B-doped wurtzite AlN with B on 16.7% of cation sites, (0001) film, -2% biaxial strain, one Al40B8N48 SQS, lowest-barrier unconstrained switching path found, 48 f.u. | HSE06 on r2SCAN+rVV10 geometries (remark: not checked against measurements) | polarization switching barrier 82.4 meV per formula unit